{"formula": "Ag2CuPO4", "sg": "P1", "case": "holes", "xc": "HSE06 with spin–orbit coupling", "S (900 K, doping 1e+18 cm⁻³) [μV K⁻¹]": 792, "S (900 K, doping 1e+19 cm⁻³) [μV K⁻¹]": 595, "S (900 K, doping 1e+20 cm⁻³) [μV K⁻¹]": 397, "S (900 K, doping 1e+21 cm⁻³) [μV K⁻¹]": 202}
{"formula": "Sr4Mg3F14", "sg": "P-62m", "case": "conduction electrons", "xc": "r²SCAN with spin–orbit coupling", "S (900 K, doping 1e+18 cm⁻³) [μV K⁻¹]": -557, "S (900 K, doping 1e+19 cm⁻³) [μV K⁻¹]": -360, "S (900 K, doping 1e+20 cm⁻³) [μV K⁻¹]": -174}
{"formula": "distrontium diborate", "sg": "P21/c", "case": "conduction electrons", "xc": "HSE06 with spin–orbit coupling", "S (900 K, doping 1e+18 cm⁻³) [μV K⁻¹]": -548, "S (900 K, doping 1e+19 cm⁻³) [μV K⁻¹]": -351, "S (900 K, doping 1e+20 cm⁻³) [μV K⁻¹]": -167}
{"formula": "SrYCuTe3", "sg": "Cmcm", "case": "positive charge carriers (holes)", "xc": "r²SCAN with spin–orbit coupling", "remark": "The undoped crystal's own electrons and holes change the coefficient by 10 μV/K or more up to 10¹⁹ per cm³ at 900 K, and the second set's often at heavier doping and lower temperature too. Those values hang on the gap, and on giving electrons and holes the same relaxation time. r2SCAN usually makes a gap too narrow. HSE06 gives these bands a gap of 0.97 eV", "S (900 K, doping 1e+18 cm⁻³) [μV K⁻¹]": 210, "S (900 K, doping 1e+19 cm⁻³) [μV K⁻¹]": 384, "S (900 K, doping 1e+20 cm⁻³) [μV K⁻¹]": 215, "S (900 K, doping 1e+21 cm⁻³) [μV K⁻¹]": 71}
{"formula": "Ca4GeSi", "sg": "R-3m", "case": "electrons", "xc": "r²SCAN with spin–orbit coupling", "remark": "The undoped crystal's own electrons and holes change the coefficient by 10 μV/K or more up to 10¹⁸ per cm³ at 600 K and up to 10¹⁹ at 900 K, and the second set's often at heavier doping and lower temperature too. Those values hang on the gap, and on giving electrons and holes the same relaxation time. r2SCAN usually makes a gap too narrow. HSE06 gives these bands a gap of 0.99 eV", "S (900 K, doping 1e+18 cm⁻³) [μV K⁻¹]": -361, "S (900 K, doping 1e+19 cm⁻³) [μV K⁻¹]": -388, "S (900 K, doping 1e+20 cm⁻³) [μV K⁻¹]": -254, "S (900 K, doping 1e+21 cm⁻³) [μV K⁻¹]": -101}
{"formula": "SrCa3Ti4O12", "sg": "Pm", "case": "holes", "xc": "HSE06 with spin–orbit coupling", "S (900 K, doping 1e+18 cm⁻³) [μV K⁻¹]": 879, "S (900 K, doping 1e+19 cm⁻³) [μV K⁻¹]": 681, "S (900 K, doping 1e+20 cm⁻³) [μV K⁻¹]": 482, "S (900 K, doping 1e+21 cm⁻³) [μV K⁻¹]": 287}
{"formula": "TiSn3O8", "sg": "Immm", "case": "conduction electrons", "xc": "r²SCAN with spin–orbit coupling", "S (900 K, doping 1e+18 cm⁻³) [μV K⁻¹]": -731, "S (900 K, doping 1e+19 cm⁻³) [μV K⁻¹]": -532, "S (900 K, doping 1e+20 cm⁻³) [μV K⁻¹]": -336, "S (900 K, doping 1e+21 cm⁻³) [μV K⁻¹]": -153}
{"formula": "TiAl3-type NbGa3", "case": "positive charge carriers (holes)", "xc": "HSE06 with spin–orbit coupling", "S (900 K, doping 1e+18 cm⁻³) [μV K⁻¹]": 6, "S (900 K, doping 1e+19 cm⁻³) [μV K⁻¹]": 6, "S (900 K, doping 1e+20 cm⁻³) [μV K⁻¹]": 8, "S (900 K, doping 1e+21 cm⁻³) [μV K⁻¹]": 30}
{"formula": "Cu2CdGeSe2S2", "sg": "Fmm2", "case": "conduction electrons", "xc": "r²SCAN with spin–orbit coupling", "remark": "The undoped crystal's own electrons and holes change the coefficient by 10 μV/K or more up to 10¹⁸ per cm³ at 600 K and up to 10¹⁹ at 900 K, and the second set's often at heavier doping and lower temperature too. Those values hang on the gap, and on giving electrons and holes the same relaxation time. r2SCAN usually makes a gap too narrow. HSE06 gives these bands a gap of 1.19 eV", "S (900 K, doping 1e+18 cm⁻³) [μV K⁻¹]": -202, "S (900 K, doping 1e+19 cm⁻³) [μV K⁻¹]": -199, "S (900 K, doping 1e+20 cm⁻³) [μV K⁻¹]": -117}
{"formula": "rubidium lanthanum tungstate", "sg": "C2/m", "case": "positive charge carriers (holes)", "xc": "HSE06 with spin–orbit coupling", "remark": "The holes are so heavy that they may hop rather than move in bands, which the calculation assumes", "S (900 K, doping 1e+18 cm⁻³) [μV K⁻¹]": 799, "S (900 K, doping 1e+19 cm⁻³) [μV K⁻¹]": 601, "S (900 K, doping 1e+20 cm⁻³) [μV K⁻¹]": 403, "S (900 K, doping 1e+21 cm⁻³) [μV K⁻¹]": 206}
{"formula": "germanium(IV) sulfate", "sg": "C2/c", "case": "conduction electrons", "xc": "r²SCAN with spin–orbit coupling", "S (900 K, doping 1e+18 cm⁻³) [μV K⁻¹]": -677, "S (900 K, doping 1e+19 cm⁻³) [μV K⁻¹]": -480, "S (900 K, doping 1e+20 cm⁻³) [μV K⁻¹]": -286, "S (900 K, doping 1e+21 cm⁻³) [μV K⁻¹]": -122}
{"formula": "lanthanum orthovanadate", "sg": "P4/nbm", "case": "conduction electrons", "xc": "r²SCAN with spin–orbit coupling", "S (900 K, doping 1e+18 cm⁻³) [μV K⁻¹]": -798, "S (900 K, doping 1e+19 cm⁻³) [μV K⁻¹]": -600, "S (900 K, doping 1e+20 cm⁻³) [μV K⁻¹]": -404, "S (900 K, doping 1e+21 cm⁻³) [μV K⁻¹]": -223}
{"formula": "Ba2MgAsP", "sg": "Cmc21", "case": "electrons", "xc": "r²SCAN with spin–orbit coupling", "S (900 K, doping 1e+18 cm⁻³) [μV K⁻¹]": -580, "S (900 K, doping 1e+19 cm⁻³) [μV K⁻¹]": -384, "S (900 K, doping 1e+20 cm⁻³) [μV K⁻¹]": -205, "S (900 K, doping 1e+21 cm⁻³) [μV K⁻¹]": -96}
{"formula": "CuHg2AlS4", "sg": "I-4", "case": "positive charge carriers (holes)", "xc": "r²SCAN with spin–orbit coupling", "remark": "The undoped crystal's own electrons and holes change the coefficient by 10 μV/K or more up to 10¹⁹ per cm³ at 600 K and up to 10²⁰ at 900 K, and the second set's often at heavier doping and lower temperature too. Those values, of which some even have their sign reversed, hang on the gap, and on giving electrons and holes the same relaxation time. r2SCAN usually makes a gap too narrow. HSE06 gives these bands a gap of 1.33 eV", "S (900 K, doping 1e+18 cm⁻³) [μV K⁻¹]": -201, "S (900 K, doping 1e+19 cm⁻³) [μV K⁻¹]": 81, "S (900 K, doping 1e+20 cm⁻³) [μV K⁻¹]": 384, "S (900 K, doping 1e+21 cm⁻³) [μV K⁻¹]": 206}
{"formula": "CaGaO(BO3)", "sg": "Ccc2", "case": "positive charge carriers (holes)", "xc": "r²SCAN with spin–orbit coupling", "remark": "The holes are so heavy that they may hop rather than move in bands, which the calculation assumes", "S (900 K, doping 1e+18 cm⁻³) [μV K⁻¹]": 884, "S (900 K, doping 1e+19 cm⁻³) [μV K⁻¹]": 686, "S (900 K, doping 1e+20 cm⁻³) [μV K⁻¹]": 487, "S (900 K, doping 1e+21 cm⁻³) [μV K⁻¹]": 287}
{"formula": "Ba6Te5Se", "sg": "C2/m", "case": "conduction electrons", "xc": "r²SCAN with spin–orbit coupling", "S (900 K, doping 1e+18 cm⁻³) [μV K⁻¹]": -630, "S (900 K, doping 1e+19 cm⁻³) [μV K⁻¹]": -432, "S (900 K, doping 1e+20 cm⁻³) [μV K⁻¹]": -239, "S (900 K, doping 1e+21 cm⁻³) [μV K⁻¹]": -83}